First-principles data

We ran r2SCAN meta-GGA on Y4RuIr (P21/c) and found that its lightness in the CIE L*a*b* color space is 76, its CIELAB a* is 2, its CIELAB b* is 2 and its CIELAB chroma C* is 3. When Ir1 La1 Pt1 (P-6m2) is calculated with r2SCAN meta-GGA, the lightness in the CIE L*a*b* color space is 80, the CIELAB a* is 2, the CIELAB b* is 0.00 and the CIELAB chroma C* is 2. When Mg1 Pd9 Y2 (P4/mmm) is calculated with r2SCAN meta-GGA, the lightness in the CIE L*a*b* color space is 76, the CIELAB a* is -5, the CIELAB b* is -8 and the CIELAB chroma C* is 9. We ran r2SCAN meta-GGA on La3Zn4Si4 (Immm) and found that its lightness in the CIE L*a*b* color space is 76, its CIELAB a* is 0.00, its CIELAB b* is -1 and its CIELAB chroma C* is 1. When Cu2 Pd1 Pt2 (Cmmm) is calculated with r2SCAN meta-GGA, the lightness in the CIE L*a*b* color space is 86, the CIELAB a* is 1, the CIELAB b* is 6 and the CIELAB chroma C* is 6. We ran r2SCAN meta-GGA on Au1 Ir1 Zn2 (Cmmm) and found that its lightness in the CIE L*a*b* color space is 80, its CIELAB a* is 0.00, its CIELAB b* is 7 and its CIELAB chroma C* is 7. When Ga1 Si3 W2 (P4mm) is calculated with r2SCAN meta-GGA, the lightness in the CIE L*a*b* color space is 72, the CIELAB a* is -4, the CIELAB b* is -4 and the CIELAB chroma C* is 5. When MgZrIrPt (I-4m2) is calculated with r2SCAN meta-GGA, the lightness in the CIE L*a*b* color space is 76, the CIELAB a* is 4, the CIELAB b* is 5 and the CIELAB chroma C* is 7. We ran r2SCAN meta-GGA on Pd1 Y2 Zn5 (Cmcm) and found that its lightness in the CIE L*a*b* color space is 86, its CIELAB a* is -1, its CIELAB b* is 16 and its CIELAB chroma C* is 16. We ran r2SCAN+rVV10 on Se1 Te1 Ti1 (C2/m) and found that its lightness in the CIE L*a*b* color space is 64, its CIELAB a* is 5, its CIELAB b* is 0.00 and its CIELAB chroma C* is 5. When Au1 Rh1 Zn2 (P4/mmm) is calculated with r2SCAN meta-GGA, the lightness in the CIE L*a*b* color space is 83, the CIELAB a* is -1, the CIELAB b* is 11 and the CIELAB chroma C* is 11. We ran r2SCAN meta-GGA on Nb1 V1 (Pm-3m) and found that its lightness in the CIE L*a*b* color space is 80, its CIELAB a* is -1, its CIELAB b* is 0.00 and its CIELAB chroma C* is 1. We ran r2SCAN meta-GGA on Fe6 Ge6 Mn1 (P6/mmm) and found that its lightness in the CIE L*a*b* color space is 77, its CIELAB a* is 0.00, its CIELAB b* is 3 and its CIELAB chroma C* is 3. When Ni1 P2 Pd1 Sr2 (P-6m2) is calculated with r2SCAN meta-GGA, the lightness in the CIE L*a*b* color space is 73, the CIELAB a* is 2, the CIELAB b* is 3 and the CIELAB chroma C* is 4. We ran r2SCAN meta-GGA on Al1 Cr2 (P-3m1) and found that its lightness in the CIE L*a*b* color space is 78, its CIELAB a* is 1, its CIELAB b* is 1 and its CIELAB chroma C* is 1. When Ca4CuAu3 (Pmm2) is calculated with r2SCAN meta-GGA, the lightness in the CIE L*a*b* color space is 77, the CIELAB a* is -1, the CIELAB b* is 5 and the CIELAB chroma C* is 5. When Al4 Hf1 Y1 (F-43m) is calculated with r2SCAN meta-GGA, the lightness in the CIE L*a*b* color space is 83, the CIELAB a* is -2, the CIELAB b* is 3 and the CIELAB chroma C* is 3. When Al3 Hf3 N1 (Fd-3m) is calculated with r2SCAN meta-GGA, the lightness in the CIE L*a*b* color space is 73, the CIELAB a* is -1, the CIELAB b* is -1 and the CIELAB chroma C* is 2. When In2 Pt1 Sc3 (Cmmm) is calculated with r2SCAN meta-GGA, the lightness in the CIE L*a*b* color space is 76, the CIELAB a* is -1, the CIELAB b* is 2 and the CIELAB chroma C* is 2. When Ni4 Pt3 V1 (I4/mmm) is calculated with r2SCAN meta-GGA, the lightness in the CIE L*a*b* color space is 87, the CIELAB a* is 1, the CIELAB b* is 1 and the CIELAB chroma C* is 1. When Ca2 Ga1 Zn3 (Fmmm) is calculated with r2SCAN meta-GGA, the lightness in the CIE L*a*b* color space is 86, the CIELAB a* is 3, the CIELAB b* is 8 and the CIELAB chroma C* is 9. When F2 La2 N1 (P-3m1) is calculated with r2SCAN+rVV10, the lightness in the CIE L*a*b* color space is 37, the CIELAB a* is 15, the CIELAB b* is -10 and the CIELAB chroma C* is 18. When ordered LaSb0.5P0.5 (R-3m) is calculated with r2SCAN+rVV10, the lightness in the CIE L*a*b* color space is 63, the CIELAB a* is 1, the CIELAB b* is -7 and the CIELAB chroma C* is 7. We ran r2SCAN meta-GGA on Au1 Co1 Sn4 (P4/mmm) and found that its lightness in the CIE L*a*b* color space is 82, its CIELAB a* is -2, its CIELAB b* is -1 and its CIELAB chroma C* is 2. We ran r2SCAN meta-GGA on Ga1 Pd2 Sm1 (Pnma) and found that its lightness in the CIE L*a*b* color space is 77, its CIELAB a* is 1, its CIELAB b* is 1 and its CIELAB chroma C* is 2. We ran r2SCAN meta-GGA on BaMgSn2 (Pnma) and found that its lightness in the CIE L*a*b* color space is 78, its CIELAB a* is -2, its CIELAB b* is -2 and its CIELAB chroma C* is 3. We ran r2SCAN meta-GGA on Cu1 Ge2 Sc1 (Cmcm) and found that its lightness in the CIE L*a*b* color space is 82, its CIELAB a* is -1, its CIELAB b* is 3 and its CIELAB chroma C* is 3. When MgGa (I41/a) is calculated with r2SCAN meta-GGA, the lightness in the CIE L*a*b* color space is 89, the CIELAB a* is -1, the CIELAB b* is -2 and the CIELAB chroma C* is 2. When Au1 Ge1 Na1 (Imm2) is calculated with r2SCAN meta-GGA, the lightness in the CIE L*a*b* color space is 75, the CIELAB a* is 2, the CIELAB b* is -5 and the CIELAB chroma C* is 6. We ran r2SCAN meta-GGA on Co1 Cu1 Ir1 S4 (Imma) and found that its lightness in the CIE L*a*b* color space is 69, its CIELAB a* is -3, its CIELAB b* is 6 and its CIELAB chroma C* is 7. We ran r2SCAN meta-GGA on Ga12 Mg6 Sn1 (R-3) and found that its lightness in the CIE L*a*b* color space is 91, its CIELAB a* is 0.00, its CIELAB b* is 1 and its CIELAB chroma C* is 1. When Ag1 Rh4 Y1 (F-43m) is calculated with r2SCAN meta-GGA, the lightness in the CIE L*a*b* color space is 83, the CIELAB a* is -1, the CIELAB b* is 5 and the CIELAB chroma C* is 5.